Simulation summary

| Formula | Space group | Functional | Calculated electronic band gap [eV] | lab value |
|---|---|---|---|---|
| Li3Cl (lithium chloride) | P6_3/m | DFT (r2SCAN) | 0.00 | - |
| La2Au | Cmc21 | DFT (r2SCAN) | 0.00 | - |
| NaCuO (sodium copper oxide) | Cmme | hybrid DFT (HSE06) | 2.44 | - |
| Li6TiSi2O9 | Cmc2_1 | DFT (r2SCAN) | 4.21 | - |
| Ba7Mg26P7 (barium magnesium phosphide) | P4/mmm | DFT (r2SCAN) | 0.00 | - |
| Bi2AuGeTe5 | P2/m | hybrid DFT (HSE06) | 0.43 | - |
| Pd-Hg compound PdHg4 | Im-3m | r2SCAN+rVV10 | 0.00 | - |
| corundum-type Ga2O3 | - | DFT (r2SCAN) | 3.55 | band gap = 5.1 eV (α, corundum) |
| RbTl3(TeO3)2 | C2 | G0W0 with spin-orbit coupling | 3.97 | - |
| Fe-Zn-Al compound Fe3ZnAl2 | C2/m | DFT (r2SCAN) | 0.00 | - |
| Rb2HfI6 | I4/m | hybrid DFT (HSE06) | 3.16 | - |
| LaAgCdAs2 (lanthanum silver cadmium arsenide) | P3m1 | HSE06 with spin-orbit coupling | 0.96 | - |